DFT results

| crystal | system | functional | remark | result |
|---|---|---|---|---|
| H-terminated Si$_{0.5}$Ge$_{0.5}$(100)-(2×1) with one H per dimer atom | etch step (*Ge)2(*SiH)Ge• + HF(g) → (*Ge)2(*SiH)GeF + H(g) (the dangling bond taking F from HF), 1.22 nm² surface cell | HSE06-D3(BJ)//r²SCAN+rVV10 | not checked against measurements; one random arrangement of the alloy | reaction energy ΔE$_r$ (free reactants → free products) 1.17 eV |
| Ti(cyclo[CCHCHCHCH])* dissociation on N/Ti-terminated TiN(100) (yielding Ti* + cyclo[CCHCHCHCH]*) | - | r²SCAN+rVV10//rev-vdW-DF2 | this method puts whole depositions too far uphill | energy change of the surface reaction, each species adsorbed on its own 2.75 eV |
| the reaction AlClI* → AlCl* + I* on Al/Cu-terminated η2-CuAl(001) (axes b < c < a) | - | rev-vdW-DF2 | this method puts whole depositions too far uphill | energy change of the surface reaction, each species adsorbed on its own -0.08 eV |
| reaction Al(C2H5)2(Cp)* → Al(C2H5)(Cp)* + C2H5* on Al-terminated Ni2Al3(10-11) | - | rev-vdW-DF2 | this method puts whole depositions too far uphill; an adsorbate's ring lies on the surface, and has nearly left its metal | energy change of the surface reaction, each species adsorbed on its own -0.50 eV |
| otherwise H-saturated Si(001)(2×1) containing SB steps without rebonding | reaction Si3H8(g) → SiH(SiH3)2* + H* (dissociative adsorption) at two neighbouring atoms of a step's edge (bare Si and bare Si), 4.73 nm² surface cell | rev-vdW-DF2//r²SCAN+rVV10 | not checked against measurements | product energy referenced to the separated reactants -2.49 eV |
| reaction Zr(cyclo[CCHCHCHCH])(Cp)* → Zr(Cp)* + cyclo[CCHCHCHCH]* on Al-terminated D023-ZrAl3(110) | - | r²SCAN+rVV10//rev-vdW-DF2 | this method puts whole depositions too far uphill; an adsorbate's ring lies on the surface, and has nearly left its metal | energy change of the surface reaction, each species adsorbed on its own 0.25 eV |
| the reaction Al(hfac)* → Al* + hfac* on Rh(100) | hfac: hexafluoroacetylacetonate | RPBE//rev-vdW-DF2 | this method puts whole depositions too far uphill | energy change of the surface reaction, each species adsorbed on its own 0.34 eV |
| amorphous Si3N4 with 4.3 NH2 and 4.3 NH per nm² | reaction NH2* + H2O2 → OOH* + NH3 (surface group's replacement), 1.16 nm² cell | RPBE//r²SCAN+rVV10 | not checked against measurements; its edge-sharing tetrahedra may be unusually reactive; one patch of a glass that a learned potential made | reaction energy after byproduct desorption, relative to the separated reactants -0.30 eV; energy change on going from infinitely separated reactants to surface-bound products, before any desorb -0.29 eV; desorption energy of the gas-phase product -0.01 eV |
| the reaction Ti(N(CH3)2)Cl2* → TiCl2* + N(CH3)2* on Si/Ti-terminated Ti5Si3(0001) | - | optB88-vdW//rev-vdW-DF2 | this method puts whole depositions too far uphill; the program warned about an electronic state | energy change of the surface reaction, each species adsorbed on its own 0.09 eV |
| the reaction cyclo[C(CH3)(SiI)CHCHCHCH]* → (MeCp)* + SiI* on Si-terminated HfSi(210) (axes b < c < a) | - | r²SCAN+rVV10//rev-vdW-DF2 | not checked against measurements | energy change of the surface reaction, each species adsorbed on its own -0.33 eV |
| bare Co(0001) | reaction AlCl3 → AlCl2* + Cl* (dissociative adsorption), 0.84 nm² cell | RPBE//r²SCAN+rVV10 | not checked against measurements; other bonds change too | product energy referenced to the separated reactants -0.86 eV |
| surface reaction CoCl$_2$(ads) → CoCl(ads) + Cl(ads) on Co/Si-terminated CoSi(100) with 13.7 Si adatoms per nm² | surface cell area 1.17 nm² | rev-vdW-DF2 | this method puts whole depositions too far uphill; it may split as it lands; the surface itself rearranges; the layer rearranges into a higher form than its reference, and a lower one may exist | energy change of the surface reaction, each species adsorbed on its own -0.84 eV |
| reaction Ni(CH3C(O)CHC(CH2)O)(acac)* → Ni(acac)* + CH3C(O)CHC(CH2)O* on Al-terminated NiAl(100) | acac: acetylacetonate | RPBE//rev-vdW-DF2 | this method puts whole depositions too far uphill | energy change of the surface reaction, each species adsorbed on its own -1.18 eV |
| the reaction SiH2N(C(CH3)(NCH3))(CH3)* → SiHN(C(CH3)(NCH3))(CH3)* + H* on Co/Si-terminated CoSi2(110) | - | rev-vdW-DF2 | not checked against measurements | energy change of the surface reaction, each species adsorbed on its own 0.07 eV |
| H-covered AlN(000-1) | reaction GaCl3(g) + H* → GaCl2* + HCl(g) (exchange with a surface group; the molecule's Cl atom bonds to the surface group's H atom, and the rest of the molecule stays on the surface) at a surface N atom, H on three top atoms in four, 1.00 nm² cell | HSE06-D3(BJ)//r²SCAN+rVV10 | not checked against measurements | reaction energy after byproduct desorption, relative to the separated reactants -0.52 eV |
| surface reaction SiH$_2$I$_2$_ad → SiHI$_2$_ad + H_ad on Si-terminated Mo$_3$Si(110) in the presence of 5.9 coadsorbed I per nm² | surface cell area 1.35 nm² | optB88-vdW//rev-vdW-DF2 | not checked against measurements; the layer rearranges into a higher form than its reference, and a lower one may exist | energy change of the surface reaction, each species adsorbed on its own 0.89 eV |